{"formula": "Pnma CaZrO3(100) on P42/mnm IrO2(100)", "xc": "r2SCAN+rVV10", "remark": "an idealized interface; this method failed its lab check", "inverse interface capacitance with relaxed ions [m²/F]": 1.1, "added equivalent oxide thickness with relaxed ions [Å]": 0.4}
{"formula": "dinickel silicide (001) on a palladium(111) substrate", "xc": "r2SCAN+rVV10", "work of separation [J/m²]": 4.44, "shortest distance across [Å]": 2.29, "contact potential [eV]": -0.27}
{"formula": "β-Al0.5In0.25Ga1.25O3/β-AlGa0.75In0.25O3, pseudomorphic on β-Al0.5In0.25Ga1.25O3(001)", "xc": "a dielectric-dependent hybrid + SOC", "remark": "this method failed a lab check: barrier for holes", "hole barrier from the first layer into the second [eV]": 0.205}
{"formula": "YPt2(110) on a cuprous oxide (110) substrate", "xc": "r2SCAN+rVV10", "shortest distance across [Å]": 2.10}
{"formula": "In0.125Al0.8125Ga0.0625N/Al0.6875In0.3125N, pseudomorphic on GaN(0001)", "xc": "HSE06 + SOC", "electron barrier from the first layer into the second [eV]": -0.795, "calculated first layer's gap [eV]": 4.217, "calculated second layer's gap [eV]": 2.908}
{"formula": "titanium(0001)/ML bismuth selenide junction", "xc": "r2SCAN+rVV10", "remark": "the sheet didn't stay whole", "unrelaxed work of separation [J/m²]": 5.364, "spacing [Å]": 1.84, "work function of the contact [eV]": 4.464, "change of vacuum level on adding the sheet [eV]": 0.455}
{"formula": "lanthanum oxybromide (001)/cubic cadmium sulfide (100) heterostructure", "xc": "r2SCAN+rVV10 with HSE06 band edges", "valence offset (film less substrate) [eV]": -1.39, "conduction offset (film less substrate) [eV]": 1.52}
{"formula": "titanium monosilicide/zinc sulfide (001) metal-semiconductor junction", "xc": "r2SCAN meta-GGA", "interface energy [J/m²]": 0.21}